| formula | method | remark | result |
|---|---|---|---|
| hexagonal LaCu2 (10-11) contact on cubic NaCl (100) | r2SCAN+rVV10 with HSE06 band edges | this method failed a lab check: a barrier's change between two metals on one substrate | electron barrier 1.51 eV; hole barrier 5.18 eV |
| tetragonal CuBSe2 (101) covered by cubic GaP (110) | r2SCAN+rVV10 with HSE06 band edges | - | valence offset (film less substrate) -0.472 eV; conduction offset (film less substrate) -0.604 eV |